Simulation summary

tetragonal GaIrNiHf in I-4m2
functional: DFT-r2SCAN
mean imaginary dielectric constant ε₂ due to interband transitions at wavelengths of 800 to 2500 nm: 31

tetragonal CuCoAs in P4/nmm
functional: DFT-r2SCAN
mean imaginary dielectric constant ε₂ due to interband transitions at wavelengths of 800 to 2500 nm: 26

trigonal Ga2CuSc3 in P-3m1
functional: DFT-r2SCAN
mean imaginary dielectric constant ε₂ due to interband transitions at wavelengths of 800 to 2500 nm: 20

tetragonal Al4CoLa2Ge2 in I4/mmm
functional: DFT-r2SCAN
mean imaginary dielectric constant ε₂ due to interband transitions at wavelengths of 800 to 2500 nm: 21

monoclinic Ni2TaTeSe2 in P21/m
functional: r²SCAN+rVV10
mean imaginary dielectric constant ε₂ due to interband transitions at wavelengths of 800 to 2500 nm: 11

tetragonal Ir4CaSi2 in P42/mnm
functional: DFT-r2SCAN
mean imaginary dielectric constant ε₂ due to interband transitions at wavelengths of 800 to 2500 nm: 26

hexagonal AlNbTiC in P-6m2
functional: DFT-r2SCAN
mean imaginary dielectric constant ε₂ due to interband transitions at wavelengths of 800 to 2500 nm: 31

U3ScSb5 in P63/mcm
functional: r²SCAN+rVV10
mean imaginary dielectric constant ε₂ due to interband transitions at wavelengths of 800 to 2500 nm: 24